Simulation summary

Formula & Symmetry & Case & Method & Remark & Result \\
\hline
rutile vanadium dioxide & #136 & substitutional rhodium impurity at the vanadium site, 1 in every 8 substituted & r²SCAN-L & - & DOS near E$_F$ (about ±0.4 eV) 0.409 states/eV per atom; spin polarization near the Fermi level 88.77 %; total magnetic moment per cell 5.99 Bohr magnetons; largest single-site spin moment (m$_{max}$) 1.148 Bohr magnetons \\
Y$_6$Si$_2$AsTe$_3$ & #2 & - & MS0 & - & DOS near E$_F$ (about ±0.4 eV) 0.216 states/eV per atom \\
LaCuO3 & R-3c & Sc substituting for La, 1 in 8 & DFT-HSE06 & - & DOS near E$_F$ (about ±0.4 eV) 0.186 states/eV per atom \\
ZrCo$_5$ & #216 & substitutional gold impurity at the cobalt site (16-fold site), 1 in every 20 substituted & DFT (LDA) & - & DOS near E$_F$ (about ±0.4 eV) 1.460 states/eV per atom; spin polarization near the Fermi level -65.97 %; total magnetic moment per cell 23.65 Bohr magnetons; largest single-site spin moment (m$_{max}$) 1.659 Bohr magnetons \\
Sc$_2$GeSe & #166 & neutral selenium vacancy, simulation box of 28 atoms & DFT (LDA) & - & DOS near E$_F$ (about ±0.4 eV) 0.386 states/eV per atom \\
Fe$_3$IrSi$_4$ & #146 & substitutional germanium impurity at the silicon site (next to 6 Fe, 1 Ir and 6 Si), 1 in every 16 substituted & DFT-PBEsol & - & DOS near E$_F$ (about ±0.4 eV) 0.736 states/eV per atom; spin polarization near the Fermi level 4.53 %; total magnetic moment per cell 4.59 Bohr magnetons; largest single-site spin moment (m$_{max}$) 0.486 Bohr magnetons \\
Pt$_2$Cu$_3$ & #6 & neutral nitrogen interstitial defect, simulation box of 30 atoms & DFT-HSE06 & - & DOS near E$_F$ (about ±0.4 eV) 0.341 states/eV per atom \\
tau-manganese aluminum & - & substitutional vanadium impurity at the aluminum site, 1 in every 16 substituted & DFT-r2SCAN & doubtful & DOS near E$_F$ (about ±0.4 eV) 0.529 states/eV per atom; spin polarization near the Fermi level -38.06 %; total magnetic moment per cell 40.77 Bohr magnetons; largest single-site spin moment (m$_{max}$) 2.880 Bohr magnetons \\
Ba$_3$Ti$_2$O$_6$ & #139 & neutral barium vacancy (9-fold site), simulation box of 44 atoms & r²SCAN+rVV10 & - & DOS near E$_F$ (about ±0.4 eV) 0.321 states/eV per atom \\
TaRuB & Pmma & - & r²SCAN+SOC & - & DOS near E$_F$ (about ±0.4 eV) 0.489 states/eV per atom \\
L12 AgCu$_3$ & - & neutral silver vacancy, simulation box of 32 atoms & DFT-r2SCAN & - & DOS near E$_F$ (about ±0.4 eV) 0.299 states/eV per atom \\
BiSb$_2$GaTe$_6$ & #8 & neutral antimony vacancy (site 2 of 2), simulation box of 30 atoms & DFT (LDA) & - & DOS near E$_F$ (about ±0.4 eV) 0.470 states/eV per atom \\
Pt$_4$CuAl$_3$ & #12 & substitutional gallium impurity at the aluminum site (next to 4 Al and 8 Pt), 1 in every 12 substituted & DFT-PBEsol & - & DOS near E$_F$ (about ±0.4 eV) 0.231 states/eV per atom \\
dinickel germanide & #194 & - & r²SCAN+SOC & - & DOS near E$_F$ (about ±0.4 eV) 0.547 states/eV per atom \\
MgHfAs & #69 & - & r²SCAN+rVV10 & - & DOS near E$_F$ (about ±0.4 eV) 0.386 states/eV per atom \\
CuSbSe & P213 & - & DFT-PBEsol & - & DOS near E$_F$ (about ±0.4 eV) 0.461 states/eV per atom; Hill-averaged shear modulus G$_H$ 21.43 GPa; E$_{VRH}$ 59.05 GPa; C$_{11}$ 103.8 GPa; C$_{12}$ 68.99 GPa; C$_{44}$ 24.63 GPa \\
Ta$_3$W & #166 & neutral tungsten on the tantalum site, simulation box of 32 atoms & DFT-PBEsol & - & DOS near E$_F$ (about ±0.4 eV) 1.029 states/eV per atom \\
Mg3LaAl8 & P3m1 & - & DFT-r2SCAN & - & DOS near E$_F$ (about ±0.4 eV) 0.389 states/eV per atom \\
Fe$_2$CoPt$_5$Ni$_2$ & #10 & neutral platinum vacancy (next to 6 Fe, 2 Ni and 4 Pt), simulation box of 40 atoms & DFT-PBEsol & - & DOS near E$_F$ (about ±0.4 eV) 1.166 states/eV per atom; spin polarization near the Fermi level -44.32 %; total magnetic moment per cell 43.49 Bohr magnetons; largest single-site spin moment (m$_{max}$) 2.990 Bohr magnetons \\
barium disilicide & #166 & - & DFT-PBEsol & - & DOS near E$_F$ (about ±0.4 eV) 0.371 states/eV per atom \\
Y$_3$Si$_4$ & #63 & substitutional gallium impurity at the silicon site (next to 3 Si and 6 Y), 6.25% Ga doping & DFT-HSE06 & doubtful: this method may have relaxed the cell to another structure than the given one & DOS near E$_F$ (about ±0.4 eV) 0.327 states/eV per atom \\
AuAgIn & #156 & substitutional lead impurity at the indium site (site 4 of 4), 1 in every 16 substituted & DFT-PBEsol & - & DOS near E$_F$ (about ±0.4 eV) 0.297 states/eV per atom \\
V15Pt & Pm-3m & neutral H interstitial, 32-atom cell & r²SCAN+SOC & - & DOS near E$_F$ (about ±0.4 eV) 1.225 states/eV per atom \\
Mg$_3$ScZr$_2$ & #12 & neutral magnesium vacancy (next to 6 Mg, 4 Sc and 2 Zr), simulation box of 36 atoms & WC & - & DOS near E$_F$ (about ±0.4 eV) 0.976 states/eV per atom \\